We ran r2SCAN+rVV10 on SrGdCuTe2S (Cmcm) and found that its conduction-band density-of-states effective mass is 0.55 m_0, its 300 K effective density of conduction-band states N$_C$ is 1e+19 per cm³, its gap to the next-higher conduction band in the same spin channel is 0.59 eV, its m$_h$ is 0.45 m_0, its valence-band density-of-states effective mass is 0.96 m_0 and its N$_v$ at 300 K is 2.4e+19 per cm³.

When Fr$_2$NaAcCl$_6$ (francium sodium actinium chloride) (Fm-3m, cubic) is calculated with r2SCAN+rVV10 shifted to the HSE06 gap, the zero-frequency electronic refractive index is 1.67, the electronic contribution to the dielectric constant is 2.80, the refractive index at 589 nm is 1.70, the constringence is 46, the direct absorption edge (α = 1 μm⁻¹) is 6.47 eV and the calculated E$_{onset}$ − E$_g$ is 0.22 eV.

We ran DFT-r2SCAN on Cr$_2$NiIr intermetallic (P4/mmm, tetragonal) and found that its Drude plasma frequency is 5.22 eV, its Fermi-surface rms average of v$_F$ is 4.31 ×10⁵ m/s, its ρ$_0$ × λ is 8.34 ×10⁻¹⁶ Ω m², its smallest principal plasma frequency is 4.97 eV, its plasma frequency along the direction where it is highest is 5.69 eV and its resistivity scaling figure of merit ρλ for the best axis is 7.04 ×10⁻¹⁶ Ω m².

We ran DFT-r2SCAN on Mg$_2$PtAg intermetallic (Fm-3m, cubic) and found that its Drude plasma frequency is 7.77 eV, its Fermi-surface rms average of v$_F$ is 11.3 ×10⁵ m/s and its ρ$_0$ × λ is 9.37 ×10⁻¹⁶ Ω m².

We ran DFT-r2SCAN on Ti$_8$Bi$_2$Te (titanium bismuth telluride) (C2/m, monoclinic) and found that its average QTAIM atomic volume of Ti is 15.1 Å3, its average QTAIM atomic volume of Bi is 29.1 Å3 and its average QTAIM atomic volume of Te is 27.4 Å3.

When tetragonal NbKO$_3$ is calculated with DFT-r2SCAN, the conduction-band density-of-states effective mass is 1.0 m_0, the 300 K effective density of conduction-band states N$_C$ is 2.6e+19 per cm³, the energy difference between the first and second conduction bands is 0.68 eV, the m$_h$ is 1.7 m_0, the valence-band density-of-states effective mass is 3.7 m_0 and the N$_v$ at 300 K is 1.8e+20 per cm³.

When HoPS$_4$ (I4$_1$/acd, tetragonal) is calculated with DFT-r2SCAN, the ΔE(VB1–VB2) is 0.00 eV.

We ran DFT-r2SCAN on LaMgAg4Zn2 (R-3m) and found that its K$_0$ is 72 GPa.

When Rb$_2$Mg$_5$As$_4$ (rubidium magnesium arsenide) (Cmcm, orthorhombic) is calculated with r2SCAN+rVV10, the average electron effective mass is 0.16 m_0.

When Cs2LaPuO6 (Fm-3m) is calculated with r2SCAN+U, the V$_{zz}$ at the O nucleus is 5.38 ×10²¹ V/m², the η$_Q$(O) is 0.00, the size of the O NMR quadrupolar coupling C$_Q$ is 3.33 MHz and the highest ν$_{NQR}$(O) is 0.999 MHz.

We ran DFT-r2SCAN on FrHS2O7 (P-1) and found that its average electron effective mass is 0.54 m_0.

When AgAu$_5$Zn$_6$ intermetallic (Immm, orthorhombic) is calculated with DFT-r2SCAN, the optical reflectivity R at 450 nm is 65 %, the optical reflectivity R at 550 nm is 66 %, the optical reflectivity R at 633 nm is 73 % and the optical reflectivity R at 650 nm is 75 %.

When ordered MgHf$_{0.5}$Zr$_{4.5}$ (P4/mmm, tetragonal) is calculated with DFT-r2SCAN, the mean atomic volume is 22.8 Å3/atom.

When CsGdO$_2$ (cesium gadolinium oxide) (R-3m, rhombohedral) is calculated with DFT-r2SCAN, the ΔH$_f$ is -2.81 eV per atom.

We ran DFT-r2SCAN on Sc$_5$Pt$_2$Sb (scandium platinum antimonide) (I4/mcm, tetragonal) and found that its real permittivity ε′ at 633 nm is -2.8 and its optical dielectric constant (imaginary part, 633 nm) is 13.

When Tl$_3$CeDy$_2$S$_6$ (thallium cerium dysprosium sulfide) (C2/m, monoclinic) is calculated with r2SCAN+rVV10, the effective mass of electrons at an angle of 8° to [101] is 2.4 m_0, the effective mass of electrons at an angle of 14° to [10−1] is 5.5 m_0 and the electron m* (∥ b) is 8.5 m_0.